| crystal | case | functional | remark | ionization potential [eV] |
|---|---|---|---|---|
| As2Te3 (diarsenic tritelluride) | two-dimensional crystal, +0.75% uniaxial strain along the shortest lattice vector | PBEsol+D3(BJ) | - | 4.78 |
| Ge2NBr | two-dimensional crystal | r²SCAN | - | 5.29 |
| GeP | sheet | PBEsol | - | 5.72 |
| Ga4Te2SeS | two-dimensional crystal, ε = +2% along the shortest lattice translation, zero transverse strain | PBE | doubtful | 5.56 |
| AuAlSe2 | two-dimensional crystal | RPBE | doubtful | 5.18 |
| ScSbSe2Te | two-dimensional crystal, under an in-plane biaxial strain of +1% | TPSS | doubtful | 4.85 |
| ScTeCl | two-dimensional crystal, uniaxial strain of +1.2% in the sheet plane, transverse to the shortest primitive vector | HSE06 | - | 7.51 |
| PbBi2Te4 | two-dimensional crystal | HSE03 | - | 5.57 |
| Bi5SbS9 | two-dimensional crystal | HSE03 | - | 6.51 |
| Hf6S10TeSe | two-dimensional crystal | HSE06 | - | 6.18 |
| In3Se2S | two-dimensional crystal, under an in-plane biaxial strain of +1.5% | r²SCAN | doubtful | 6.29 |
| SnSe (stannous selenide) | two-dimensional crystal | LDA | doubtful | 6.34 |
| CaH4CdO4 | sheet | rVV10 | - | 4.77 |
| ScCl3 (scandium trichloride) | two-dimensional crystal | HSE03 | - | 9.00 |
| Sb2Te3 (diantimony tritelluride) | two-dimensional crystal, under an in-plane biaxial strain of +1.5% | PBE+D3(BJ) | - | 5.00 |
| Ga4SeS3 | two-dimensional crystal | r²SCAN | doubtful | 6.35 |
| WMoTe4 | sheet, +2.4% biaxial strain in its plane | PBE | - | 4.93 |
| PtZrTiS6 | two-dimensional crystal | PBE | - | 6.16 |
| Sn2Ge2SeTe3 | two-dimensional crystal | HSE03 | doubtful: the step to a band edge, which was taken from another method's bands, may not hold here | 4.04 |
| BN (boron nitride) | two-dimensional crystal, under an in-plane biaxial strain of +1.5% | HSE06 | - | 6.68 |
| InSe (indium(II) selenide) | two-dimensional crystal | MS2 | - | 6.18 |
| AlSe (aluminium monoselenide) | two-dimensional crystal, +0.75% uniaxial strain along the shortest lattice vector | LDA | - | 5.16 |
| AlPN2 | two-dimensional crystal, under an in-plane biaxial strain of -0.8% | PBE | - | 6.05 |
| MoTe2 (molybdenum(IV) telluride) | two-dimensional crystal | PBE | - | 4.88 |